Calculated properties

r²SCAN predicts that GdNiH3 (space group No. 63) has a formation energy of -0.54 eV per atom.
GGA-PBEsol gives CsKLa2O4 (space group No. 6) a formation energy of -2.61 eV per atom.
r²SCAN gives SrBi5 (space group No. 123) a formation energy of -0.25 eV per atom.
GGA-PBEsol predicts that Nd2ThN3 (space group No. 139) has a formation energy of -1.57 eV per atom.
GGA-PBEsol gives CaLuPd2 (space group No. 225) a formation energy of -0.75 eV per atom.
r²SCAN gives V5S4 (space group No. 87) a formation energy of -1.04 eV per atom.
r2SCAN+rVV10 gives beryllium metaphosphate (space group No. 121) a formation energy of -2.51 eV per atom.
r2SCAN+D3 gives KBa2NH2 (space group No. 164) a formation energy of -0.58 eV per atom.
r²SCAN gives Be2SiS4 (space group No. 31) a formation energy of -0.97 eV per atom.
GGA-PBEsol gives NaSrTl2 (space group Fm-3m) a formation energy of -0.29 eV per atom.
r²SCAN gives PtCuAl2 (space group No. 225) a formation energy of -0.69 eV per atom.
r2SCAN+rVV10 predicts that metaboric acid (space group No. 19) has a formation energy of -2.01 eV per atom. In the lab, HBO2 (phase not stated) shows a formation enthalpy of -794.25 kJ/mol (298.15 K).
r2SCAN+rVV10 predicts that Bi8GaB23S48 (space group P1) has a formation energy of -0.45 eV per atom.
r²SCAN predicts that KCaPd2H4 (space group No. 123) has a formation energy of -0.47 eV per atom.
r²SCAN predicts that rhenium dioxide (space group No. 15) has a formation energy of -1.44 eV per atom. When ReO2 (phase not stated) is measured, the formation enthalpy is -423 kJ/mol, or -1.46 eV/atom (298 K).
r2SCAN+D4 gives TaI3F6 (space group No. 1) a formation energy of -2.28 eV per atom.
r²SCAN predicts that KNbMoO6 (space group Pmn21) has a formation energy of -2.45 eV per atom.
r²SCAN gives BeSn4O2(BO3)2 (space group No. 81) a formation energy of -1.86 eV per atom.
r2SCAN+rVV10 gives BaTiN2 (space group P4/nmm) a formation energy of -1.60 eV per atom.
BEEF-vdW predicts that Ca3InAs3 (space group No. 62) has a formation energy of -0.99 eV per atom.
r²SCAN gives AsPSe3 (space group No. 143) a formation energy of -0.04 eV per atom.
r²SCAN predicts that Rb4TiO4 (space group No. 82) has a formation energy of -2.13 eV per atom.
r2SCAN+rVV10 predicts that francium hydride (space group No. 221) has a formation energy of -0.22 eV per atom.
r²SCAN gives LiCdSn4 (space group No. 123) a formation energy of 0.06 eV per atom.
GGA-PBE predicts that MgHg2 (space group No. 139) has a formation energy of -0.14 eV per atom. In experiments on MgHg2 (I4/mmm), the formation enthalpy is -60.5 kJ/mol (298 K, Knudsen effusion mass spectrometry).
rev-vdW-DF2 predicts that SrZnN (space group No. 129) has a formation energy of -0.46 eV per atom.
r²SCAN predicts that TlMg2TaO6 (space group No. 146) has a formation energy of -2.48 eV per atom.
r²SCAN gives wurtzite cadmium sulfide (space group No. 186) a formation energy of -0.81 eV per atom. Measurements on CdS (P63mc) find a formation enthalpy of -161.9 kJ/mol (hexagonal).
r²SCAN predicts that Ag4(PO4)I (space group No. 11) has a formation energy of -1.05 eV per atom.
r²SCAN gives Ca3MgPd2Cd4 (space group No. 127) a formation energy of -0.51 eV per atom.
r²SCAN predicts that TlAl3(BO3)4 (space group R32) has a formation energy of -2.66 eV per atom.
r²SCAN predicts that Na2ZnNiO4 (space group No. 13) has a formation energy of -1.46 eV per atom.